Ti3SiO8 (P2/m), neutral Ti vacancy (site 1 of 2), 48-atom cell, from the pure elements | MACE-MPA-0 (machine-learned potential) | formation energy E$_{f}$ 12.8 eV
HoRbS$_{2}$ (R-3m, #166) | HLE16 (remark: not the ground state) | magnetic moment per atom 1.0 μB/atom
B$_{2}$Ba$_{2}$CoO$_{6}$ (100) surface (C2/m, #12), 8.3 Å film | r²SCAN+rVV10 (remark: not the ground state) | EA 1.5 eV
Nb$_{2}$Si$_{6}$Ta (C222, #21) | PET-OMat-S (machine-learned potential) (remark: without LO-TO splitting) | highest-frequency Γ mode without LO–TO splitting 391 1/cm
Pd15CuIn4 (P4/mmm) | r2SCAN meta-GGA | a-axis lattice constant 3.989 Å | c lattice constant 19.63 Å
Cd$_{3}$Ga$_{3}$V (R-3m, #166) | r²SCAN+SOC | V/N 19 A^3/atom
Au4CuGa2 (Pbam), neutral Au vacancy (13-fold site), 28-atom cell | r2SCAN meta-GGA | DOS within ~0.4 eV of E$_{F}$ 0.302 states/eV per atom
Bi$_{3}$SbY$_{4}$ (P2/c, #13) | DFT-LDA | DOS within ~0.4 eV of E$_{F}$ 0.164 states/eV per atom
K2Cu2SiC3 (I4mm) | HSE06 hybrid DFT | calculated bandgap energy 1.9 eV
CuMgP (F-43m, #216) | r²SCAN+D4 (remark: doubtful: it includes the strain energy of another functional's geometry) | formation enthalpy -0.5 eV per atom
Ta3NbMn2Ru6 (I4mm) | DFT (PBEsol) | formation enthalpy -0.2 eV per atom
diindium pentatelluride (C2/m, #12) | HSE06+D3(BJ) | calculated widest DOS gap near the Fermi level E$_{F}$ 1.118 eV | calculated E$_{LUMO}$ − E$_{HOMO}$ 1.118 eV
Hf$_{2}$SSe$_{3}$, neutral vacant Hf site (VHf) (site 3 of 3) in a sheet, 36-atom cell, from the pure elements | DFT (PBEsol) (remark: doubtful) | formation energy E$_{f}$ 7.4 eV
Ag$_{2}$Cl$_{6}$MnPb (R-3, #148) | PET-OMat-S (machine-learned potential) | formation enthalpy -1.0 eV per atom
IrSi$_{2}$Y$_{2}$ (100) surface (P4/mbm, #127), 6.4 Å film | SevenNet-0 (machine-learned potential) | specific surface energy 1.1 J/m^2
NaScS2 (R-3m), Br substituting for S, 1 in 14 | r2SCAN meta-GGA | a-axis lattice constant 3.770 Å | c lattice constant 19.76 Å | average distance from the dopant site to its 6 nearest neighbors 2.889 Å | relative change in mean atomic volume 0.904 %
Al$_{3}$CoRh$_{2}$ (P4/mmm, #123) | MACE-MPA-0 (machine-learned potential) | bulk modulus K 201 GPa
orthorhombic copper germanate (Pmma, #51) | DFT (PBEsol) (remark: not the ground state) | maximum local spin moment 0.000 Bohr magnetons
AlAu$_{2}$Y$_{3}$ (P4/mmm, #123), neutral Al-on-Au antisite defect (AlAu), 24-atom cell | HSE06 hybrid DFT | DOS within ~0.4 eV of E$_{F}$ 0.437 states/eV per atom
TlSe-type GaInSe$_{2}$ | HSE06 hybrid DFT | DOS within ~0.4 eV of E$_{F}$ 0.102 states/eV per atom
K4InBr2Cl3 (C2/m) | HSE06 hybrid DFT | mean bond length at the Br site for 6-fold coordination 3.292 Å | mean bond length at the Cl site for 6-fold coordination 3.224 Å
Rb2NaP (P63/mmc), (10-10) surface, 13.7 Å film | HSE06 hybrid DFT | calculated bandgap energy 0.2 eV
Ag$_{2}$Cu$_{3}$F$_{8}$ (110) surface (C2/m, #12), 5.1 Å film | DFT (PBEsol) | magnetic moment per atom 0.2 μB/atom
LaRhPdP2 (P4/nmm) | r2SCAN meta-GGA | a-axis lattice constant 4.274 Å | c lattice constant 9.562 Å | mass density 7.798 g/cc | mean nearest-neighbour (NN) spacing 2.568 Å | closest atom–atom distance 2.362 Å